{"formula": "rhombohedral Ga₂Al₂N₃P", "sg": "R3m", "case": "+1% biaxial strain in the (0001) plane, other dimensions held", "xc": "DFT-PBEsol", "theoretical VBM–CBM gap [eV]": 0.00}
{"formula": "tetragonal Y₄Ir₃Au", "sg": "P4/mmm", "case": "at 6 GPa", "xc": "rSCAN", "remark": "doubtful", "electronic DOS in a window of about ±0.2 eV centered on the Fermi energy [states/eV per atom]": 0.369}
{"formula": "Ti2HfC", "sg": "P63/mmc", "xc": "DFT-HSE06", "remark": "without LO-TO splitting", "highest phonon wavenumber at q = 0 (without LO–TO splitting) [cm⁻¹]": 617}
{"formula": "InGaS3", "sg": "P63/mmc", "xc": "r²SCAN+D3(BJ)", "remark": "doubtful: it includes the strain energy of another functional's geometry", "E_form [eV/atom]": -0.74}
{"formula": "CSe2", "sg": "Cmce", "xc": "r²SCAN+D3(BJ)", "volume [Å3/atom]": 28.9}
{"formula": "monoclinic SiMnSe₄", "sg": "C2/m", "case": "+1% biaxial strain in the (100) plane, other dimensions held", "xc": "DFT-HSE06", "electronic DOS in a window of about ±0.2 eV centered on the Fermi energy [states/eV per atom]": 0.104, "spin polarization around the Fermi energy [%]": 67.58, "maximum atom-resolved spin moment [μ_B]": 3.757}
{"formula": "cubic W₃Au", "sg": "Pm-3n", "case": "-1.6% uniaxial strain along [111]", "xc": "r²SCAN+SOC", "remark": "doubtful", "electronic DOS in a window of about ±0.2 eV centered on the Fermi energy [states/eV per atom]": 0.632, "strain energy per atom [meV/atom]": 1.036}
{"formula": "monoclinic Pd₄CuIn", "sg": "C2/m", "xc": "BEEF-vdW", "theoretical VBM–CBM gap [eV]": 0.00}
{"formula": "monoclinic BaPd₂S₄", "sg": "P2₁/m", "case": "+1.6% biaxial strain in the (001) plane, other dimensions held", "xc": "GLLB-SC", "theoretical minimum direct band gap [eV]": 1.920}
{"formula": "Ba4SbTe2Cl", "sg": "I4/mmm", "xc": "DFT-PBEsol", "volume [Å3/atom]": 40.7}
{"formula": "trigonal WMoCo₈Al₂", "sg": "P3m1", "xc": "DFT-PBEsol", "elastic stiffness coefficient c13 [GPa]": 159.6, "elastic stiffness coefficient c33 [GPa]": 431.5, "elastic stiffness coefficient c44 [GPa]": 65.03, "maximum atom-resolved spin moment [μ_B]": 0.545, "Poisson's ratio (Voigt–Reuss–Hill average)": 0.326, "polycrystalline longitudinal sound velocity [km/s]": 6.287}
{"formula": "rhombohedral Mg₂YAsO₆", "sg": "R3", "case": "R3 order with 23% unlike pairs", "xc": "DFT-HSE06", "theoretical density [g cm⁻³]": 4.824, "average distance from each atom to its closest neighbor [Å]": 1.915, "unit cell dimension a [Å]": 5.196, "unit-cell edge length c [Å]": 27.24}
{"formula": "Pb7S3SeTe3", "sg": "R3m", "xc": "DFT-r2SCAN", "E_form [eV/atom]": -0.59}
{"formula": "Cd3BeS2Te2", "sg": "Pm", "case": "+1.5% biaxial strain in the (001) plane", "xc": "LC-ωPBE", "theoretical VBM–CBM gap [eV]": 6.08}
{"formula": "LiTiHf2O6", "sg": "I4/m", "xc": "DFT-r2SCAN", "theoretical VBM–CBM gap [eV]": 0.00}
{"formula": "monoclinic Ag₂YAsO₄", "sg": "P2/m", "xc": "DFT-r2SCAN", "volume [Å3/atom]": 13.7}